First-principles data

Ge1 Mn2 Se4 [I$\bar{4}$]
functional: HSE06
theoretical E$_g$: 2.10 eV

Br1 Ce2 Cl3 H2 [P3m1]
functional: r²SCAN+rVV10
saturation magnetisation μ_0M_s: 0.13 T